LDA (VWN) run on ordered Mg0.5Zn0.5Se (space group #156) finished: CBM effective mass = 0.11 mₑ